| crystal | system | theory | remark | charge state stable throughout the band gap of amorphous InGaZnO4 [e] |
|---|---|---|---|---|
| W in place of Ga with additional H near the interface of amorphous SiO2 atop amorphous InGaZnO4 in model 2 | 4.0 Å from interface 1 on the amorphous InGaZnO4 side | r2SCAN meta-GGA | one site in one model; shallow levels aren't counted | 4 |